Relaxed structures from a DFT study of the ligand transfer F* + BCl3 → Cl* + BFCl2, which hands Cl to a top Y atom (originally bonded to 8 F) on YF3(010)

They can include metastable forms and reference structures, such as a clean host or a free molecule. Learned potentials proposed many of the starting structures, and made any amorphous part.

A slab (BCl3F108Y36), relaxed in r2SCAN+rVV10 with the first 36 atoms held:
148
Lattice="13.0249 0 0 4.3416 12.7437 0 0 0 25" pbc="T T F"
F 1.567 1.014 6
F 5.909 1.014 6
F 10.25 1.014 6
F 4.946 4.2 6
F 9.287 4.2 6
F 13.629 4.2 6
F 5.909 7.386 6
F 10.25 7.386 6
F 14.592 7.386 6
F 4.946 10.572 6
F 9.287 10.572 6
F 13.629 10.572 6
F 3.89 0.137 7.216
F 8.231 0.137 7.216
F 12.573 0.137 7.216
F 2.623 3.323 7.216
F 6.965 3.323 7.216
F 11.306 3.323 7.216
F 3.889 6.509 7.216
F 8.231 6.509 7.216
F 12.573 6.509 7.216
F 6.965 9.695 7.216
F 11.306 9.695 7.216
F 15.648 9.695 7.216
Y 4.694 2.387 7.258
Y 9.035 2.386 7.258
Y 13.377 2.387 7.258
Y 6.161 5.572 7.258
Y 10.502 5.572 7.258
Y 14.844 5.572 7.258
Y 4.694 8.758 7.258
Y 9.035 8.758 7.258
Y 13.377 8.758 7.258
Y 6.161 11.944 7.258
Y 10.502 11.944 7.258
Y 14.844 11.944 7.258
F 1.618 1.06 8.572
F 5.959 1.054 8.568
F 10.298 1.054 8.581
F 4.897 4.244 8.572
F 9.232 4.246 8.568
F 13.577 4.237 8.574
F 5.962 7.431 8.569
F 10.303 7.428 8.574
F 14.64 7.429 8.573
F 4.895 10.614 8.572
F 9.238 10.617 8.57
F 13.575 10.615 8.575
F 3.827 2.142 9.393
F 8.151 2.143 9.377
F 12.496 2.132 9.4
F 2.694 5.333 9.389
F 7.033 5.334 9.385
F 11.375 5.321 9.39
F 3.822 8.511 9.39
F 8.162 8.515 9.383
F 12.499 8.511 9.394
F 7.035 11.708 9.385
F 11.377 11.696 9.398
F 15.717 11.701 9.399
Y 2.451 0.842 10.69
Y 6.796 0.83 10.672
Y 11.14 0.822 10.718
F 1.8 3.049 10.675
F 10.458 3.027 10.694
F 6.148 3.056 10.69
Y 4.051 4.026 10.685
Y 8.384 4.026 10.658
Y 12.735 3.998 10.697
F 4.722 6.235 10.686
F 9.06 6.238 10.684
F 13.393 6.223 10.698
Y 6.802 7.211 10.681
Y 11.143 7.196 10.689
Y 15.477 7.209 10.692
F 6.146 9.42 10.687
F 10.479 9.419 10.696
F 14.819 9.417 10.676
Y 4.052 10.388 10.685
Y 8.39 10.397 10.674
Y 12.739 10.384 10.697
F 4.71 12.601 10.693
F 9.064 12.609 10.688
F 13.408 12.602 10.698
F 8.195 2.124 11.941
F 12.481 2.123 11.995
F 3.828 2.151 11.977
F 2.683 5.332 11.971
F 7.039 5.341 11.978
F 11.347 5.298 11.957
F 3.829 8.511 11.975
F 8.198 8.505 11.961
F 12.495 8.494 11.969
F 7.02 11.703 11.958
F 11.403 11.725 11.997
F 15.706 11.669 11.992
F 1.62 1.073 12.798
F 6.001 1.092 12.796
F 13.583 4.195 12.797
F 4.884 4.269 12.799
F 9.196 4.256 12.774
F 5.985 7.436 12.797
F 14.653 7.457 12.807
F 4.888 10.61 12.795
F 13.591 10.563 12.816
F 9.216 10.656 12.772
F 10.308 0.997 12.918
F 10.337 7.41 12.872
Y 8.956 2.411 14.035
F 12.607 6.42 14.021
F 11.256 9.751 14.046
F 3.929 0.148 14.103
F 12.577 0.122 14.117
Y 4.678 2.403 14.11
F 6.945 3.338 14.092
F 11.253 3.306 14.093
Y 10.537 5.498 14.1
Y 6.18 5.589 14.117
Y 14.84 5.564 14.099
Y 13.274 8.686 14.136
Y 4.705 8.752 14.111
Y 9.032 8.81 14.084
F 6.987 9.692 14.097
Y 6.185 11.941 14.095
Y 10.509 11.976 14.111
Y 13.367 2.363 14.19
F 2.629 3.335 14.185
F 3.9 6.519 14.16
F 8.303 6.54 14.202
F 15.666 9.676 14.198
Y 14.889 11.814 14.157
F 8.29 0.157 14.261
F 1.665 0.981 15.34
F 9.244 4.161 15.329
F 13.542 10.497 15.345
F 9.267 10.622 15.341
F 5.925 1.055 15.358
F 4.979 4.214 15.366
F 13.606 4.235 15.354
F 5.939 7.395 15.362
F 14.529 7.353 15.37
F 5.017 10.54 15.354
F 10.217 1.175 15.558
Cl 10.568 7.494 15.95
F 12.264 1.877 16.279
B 11.145 1.18 16.729
Cl 15.855 12.108 16.92
Cl 10.347 1.948 18.126

A slab (BCl3F108Y36), relaxed in r2SCAN+rVV10 with the first 36 atoms held:
148
Lattice="13.0249 0 0 4.3416 12.7437 0 0 0 25" pbc="T T F"
F 1.567 1.014 6
F 5.909 1.014 6
F 10.25 1.014 6
F 4.946 4.2 6
F 9.287 4.2 6
F 13.629 4.2 6
F 5.909 7.386 6
F 10.25 7.386 6
F 14.592 7.386 6
F 4.946 10.572 6
F 9.287 10.572 6
F 13.629 10.572 6
F 3.89 0.137 7.216
F 8.231 0.137 7.216
F 12.573 0.137 7.216
F 2.623 3.323 7.216
F 6.965 3.323 7.216
F 11.306 3.323 7.216
F 3.889 6.509 7.216
F 8.231 6.509 7.216
F 12.573 6.509 7.216
F 6.965 9.695 7.216
F 11.306 9.695 7.216
F 15.648 9.695 7.216
Y 4.694 2.387 7.258
Y 9.035 2.386 7.258
Y 13.377 2.387 7.258
Y 6.161 5.572 7.258
Y 10.502 5.572 7.258
Y 14.844 5.572 7.258
Y 4.694 8.758 7.258
Y 9.035 8.758 7.258
Y 13.377 8.758 7.258
Y 6.161 11.944 7.258
Y 10.502 11.944 7.258
Y 14.844 11.944 7.258
F 1.623 1.064 8.57
F 5.96 1.062 8.567
F 10.303 1.057 8.571
F 4.897 4.245 8.57
F 9.24 4.245 8.575
F 13.579 4.242 8.58
F 5.958 7.424 8.573
F 10.301 7.421 8.58
F 14.641 7.43 8.57
F 4.897 10.613 8.571
F 9.233 10.615 8.566
F 13.571 10.61 8.572
F 8.161 2.148 9.386
F 12.504 2.143 9.399
F 3.822 2.152 9.398
F 2.7 5.337 9.387
F 7.039 5.327 9.4
F 11.384 5.323 9.407
F 3.823 8.515 9.385
F 8.157 8.509 9.378
F 12.5 8.498 9.401
F 7.031 11.706 9.378
F 11.368 11.695 9.383
F 15.719 11.695 9.383
Y 2.458 0.841 10.683
Y 6.802 0.837 10.672
Y 11.141 0.821 10.684
F 10.484 3.038 10.692
F 1.788 3.055 10.693
F 6.138 3.06 10.692
Y 4.061 4.03 10.681
Y 8.408 4.019 10.695
Y 12.737 4.006 10.715
F 4.719 6.238 10.693
F 9.068 6.232 10.699
F 13.408 6.216 10.715
Y 6.806 7.202 10.684
Y 11.139 7.185 10.713
Y 15.482 7.224 10.671
F 6.148 9.415 10.686
F 10.474 9.407 10.694
F 14.819 9.42 10.669
Y 4.056 10.393 10.684
Y 8.385 10.392 10.66
Y 12.723 10.379 10.689
F 4.716 12.604 10.674
F 9.044 12.622 10.675
F 13.4 12.59 10.675
F 7.014 11.694 11.946
F 8.175 2.13 11.958
F 12.505 2.11 11.989
F 3.788 2.182 11.998
F 2.664 5.335 11.958
F 7.058 5.337 11.996
F 11.378 5.298 11.998
F 3.836 8.513 11.968
F 8.204 8.493 11.952
F 12.491 8.49 11.983
F 11.358 11.716 11.952
F 15.714 11.682 11.973
F 1.608 1.033 12.797
F 10.302 1.026 12.796
F 5.953 1.105 12.768
F 9.238 4.234 12.811
F 4.872 4.294 12.806
F 5.993 7.429 12.806
F 14.659 7.485 12.793
F 4.892 10.615 12.796
F 13.573 10.568 12.795
F 9.185 10.654 12.754
F 13.578 4.173 12.91
F 10.348 7.392 12.902
Y 14.896 5.632 14.042
F 11.259 9.807 14.02
F 8.198 0.118 14.111
F 3.912 0.169 14.084
Y 9.002 2.341 14.099
Y 13.341 2.261 14.147
Y 4.681 2.428 14.115
F 6.933 3.315 14.104
F 11.304 3.283 14.113
Y 6.221 5.58 14.129
F 12.654 6.406 14.062
F 3.898 6.539 14.126
Y 13.273 8.725 14.15
Y 4.691 8.76 14.112
Y 9.037 8.813 14.072
F 6.966 9.67 14.101
Y 6.216 11.9 14.098
Y 14.824 11.896 14.108
Y 10.465 11.992 14.074
F 12.57 0.103 14.168
Y 10.546 5.483 14.194
F 15.663 9.706 14.189
F 2.58 3.362 14.254
F 8.318 6.546 14.251
F 1.66 0.947 15.331
F 9.191 4.133 15.34
F 9.216 10.644 15.311
F 10.188 0.948 15.351
F 5.9 1.06 15.351
F 4.966 4.244 15.366
F 5.913 7.385 15.366
F 14.572 7.377 15.351
F 13.578 10.537 15.359
F 5 10.555 15.371
F 13.685 4.31 15.568
Cl 10.593 7.652 15.931
F 11.616 4.908 16.291
B 12.761 4.265 16.741
Cl 12.446 2.438 16.918
Cl 13.53 5.052 18.143

A slab (ClF107Y36), relaxed in r2SCAN+rVV10 with the first 36 atoms held:
144
Lattice="13.0249 0 0 4.3416 12.7437 0 0 0 25" pbc="T T F"
F 1.567 1.014 6
F 5.909 1.014 6
F 10.25 1.014 6
F 4.946 4.2 6
F 9.287 4.2 6
F 13.629 4.2 6
F 5.909 7.386 6
F 10.25 7.386 6
F 14.592 7.386 6
F 4.946 10.572 6
F 9.287 10.572 6
F 13.629 10.572 6
F 3.89 0.137 7.216
F 8.231 0.137 7.216
F 12.573 0.137 7.216
F 2.623 3.323 7.216
F 6.965 3.323 7.216
F 11.306 3.323 7.216
F 3.889 6.509 7.216
F 8.231 6.509 7.216
F 12.573 6.509 7.216
F 6.965 9.695 7.216
F 11.306 9.695 7.216
F 15.648 9.695 7.216
Y 4.694 2.387 7.258
Y 9.035 2.386 7.258
Y 13.377 2.387 7.258
Y 6.161 5.572 7.258
Y 10.502 5.572 7.258
Y 14.844 5.572 7.258
Y 4.694 8.758 7.258
Y 9.035 8.758 7.258
Y 13.377 8.758 7.258
Y 6.161 11.944 7.258
Y 10.502 11.944 7.258
Y 14.844 11.944 7.258
F 1.623 1.06 8.57
F 5.961 1.057 8.569
F 10.301 1.055 8.571
F 4.895 4.247 8.572
F 9.235 4.244 8.573
F 13.577 4.244 8.57
F 5.961 7.428 8.572
F 10.3 7.428 8.577
F 14.64 7.429 8.574
F 4.896 10.612 8.572
F 9.233 10.614 8.571
F 13.574 10.612 8.573
F 3.827 2.146 9.392
F 8.16 2.142 9.387
F 12.503 2.138 9.386
F 2.692 5.334 9.394
F 7.039 5.329 9.397
F 11.378 5.331 9.39
F 3.82 8.512 9.392
F 8.159 8.512 9.389
F 12.497 8.51 9.397
F 7.032 11.702 9.386
F 11.372 11.695 9.389
F 15.719 11.696 9.387
Y 2.464 0.838 10.683
Y 6.802 0.832 10.678
Y 11.144 0.825 10.685
F 1.796 3.048 10.674
F 10.474 3.038 10.68
F 6.141 3.056 10.688
Y 4.053 4.027 10.686
Y 8.395 4.014 10.687
Y 12.735 4.011 10.679
F 4.725 6.234 10.689
F 9.067 6.234 10.699
F 13.396 6.23 10.698
Y 6.804 7.203 10.687
Y 11.14 7.201 10.699
Y 15.478 7.211 10.692
F 6.144 9.417 10.692
F 10.47 9.412 10.697
F 14.818 9.418 10.681
Y 4.052 10.389 10.685
Y 8.384 10.392 10.676
Y 12.731 10.386 10.691
F 4.717 12.604 10.682
F 9.052 12.61 10.682
F 13.4 12.597 10.68
F 8.165 2.13 11.971
F 12.5 2.131 11.973
F 3.818 2.16 11.979
F 2.691 5.337 11.981
F 7.057 5.338 11.995
F 11.358 5.304 11.966
F 3.828 8.512 11.976
F 8.187 8.501 11.974
F 12.493 8.503 11.982
F 7.02 11.702 11.968
F 11.368 11.707 11.971
F 15.712 11.687 11.975
F 10.299 1.036 12.8
F 1.623 1.061 12.794
F 5.959 1.076 12.787
F 9.232 4.22 12.804
F 13.587 4.218 12.784
F 4.901 4.269 12.801
F 5.976 7.431 12.806
F 14.652 7.458 12.809
F 4.886 10.614 12.8
F 9.202 10.639 12.782
F 13.575 10.59 12.802
F 10.332 7.412 12.888
F 8.22 0.128 14.148
F 12.576 0.125 14.148
F 3.886 0.163 14.137
Y 9.019 2.35 14.111
Y 4.698 2.41 14.109
Y 13.384 2.376 14.11
F 6.965 3.325 14.142
F 11.308 3.293 14.138
Y 10.54 5.493 14.108
Y 6.19 5.583 14.125
Y 14.836 5.576 14.106
F 12.613 6.435 14.056
Y 13.318 8.735 14.137
Y 4.684 8.756 14.115
Y 9.016 8.8 14.099
F 6.961 9.697 14.129
F 11.271 9.755 14.084
Y 6.16 11.945 14.108
Y 14.844 11.915 14.113
Y 10.483 11.968 14.099
F 2.629 3.33 14.165
F 3.884 6.525 14.168
F 8.297 6.528 14.21
F 15.65 9.694 14.179
F 9.249 10.614 15.347
F 1.567 1.008 15.369
F 5.91 1.037 15.362
F 10.244 0.987 15.368
F 4.965 4.221 15.371
F 9.291 4.153 15.364
F 13.612 4.193 15.356
F 5.925 7.395 15.367
F 14.544 7.373 15.378
F 4.96 10.568 15.371
F 13.603 10.554 15.366
Cl 10.52 7.478 15.978
